Simulation summary

Co₅ScZn₇ [Imm2] | r²SCAN | plasma energy: 3.72 eV | root-mean-square Fermi velocity: 4.35 ×10⁵ m/s | ρ0 × λ: 18.4 ×10⁻¹⁶ Ω m² | minimum plasma energy ħω_p: 3.25 eV | largest principal plasma frequency: 4.03 eV | ρ × λ (best axis): 17.0 ×10⁻¹⁶ Ω m²
AsGe₃S₂Y₆ [C2/m] | r²SCAN | plasma energy: 2.48 eV | root-mean-square Fermi velocity: 3.88 ×10⁵ m/s | ρ0 × λ: 33.7 ×10⁻¹⁶ Ω m² | minimum plasma energy ħω_p: 1.92 eV | largest principal plasma frequency: 2.78 eV | ρ × λ (best axis): 28.8 ×10⁻¹⁶ Ω m²
FeGa₂Mg₆ [P6̄2m] | r²SCAN | plasma energy: 4.14 eV | root-mean-square Fermi velocity: 5.74 ×10⁵ m/s | ρ0 × λ: 18.4 ×10⁻¹⁶ Ω m² | minimum plasma energy ħω_p: 3.63 eV | largest principal plasma frequency: 5.01 eV | ρ × λ (best axis): 13.8 ×10⁻¹⁶ Ω m²
AsSc₅Se₄ [Immm] | r²SCAN | plasma energy: 5.09 eV | root-mean-square Fermi velocity: 6.10 ×10⁵ m/s | ρ0 × λ: 12.2 ×10⁻¹⁶ Ω m² | minimum plasma energy ħω_p: 4.72 eV | largest principal plasma frequency: 5.49 eV | ρ × λ (best axis): 10.6 ×10⁻¹⁶ Ω m²
GeMgNi₂ [P6₃/mmc] | r²SCAN | plasma energy: 5.81 eV | root-mean-square Fermi velocity: 5.62 ×10⁵ m/s | ρ0 × λ: 8.55 ×10⁻¹⁶ Ω m² | minimum plasma energy ħω_p: 4.62 eV | largest principal plasma frequency: 6.31 eV | ρ × λ (best axis): 7.44 ×10⁻¹⁶ Ω m²
Au₃GaZn₄ [P4/mmm] | r²SCAN | plasma energy: 7.36 eV | root-mean-square Fermi velocity: 11.7 ×10⁵ m/s | ρ0 × λ: 11.2 ×10⁻¹⁶ Ω m² | minimum plasma energy ħω_p: 5.93 eV | largest principal plasma frequency: 7.98 eV | ρ × λ (best axis): 9.84 ×10⁻¹⁶ Ω m²
Bi₃InRh₄Sr₂ [P4̄m2] | r²SCAN | plasma energy: 3.62 eV | root-mean-square Fermi velocity: 4.28 ×10⁵ m/s | ρ0 × λ: 16.9 ×10⁻¹⁶ Ω m² | minimum plasma energy ħω_p: 2.99 eV | largest principal plasma frequency: 3.90 eV | ρ × λ (best axis): 14.1 ×10⁻¹⁶ Ω m²
N₈Sc₄TaZr₃ [R3̄m] | r²SCAN | plasma energy: 5.74 eV | root-mean-square Fermi velocity: 7.52 ×10⁵ m/s | ρ0 × λ: 11.8 ×10⁻¹⁶ Ω m² | minimum plasma energy ħω_p: 5.04 eV | largest principal plasma frequency: 6.06 eV | ρ × λ (best axis): 10.7 ×10⁻¹⁶ Ω m²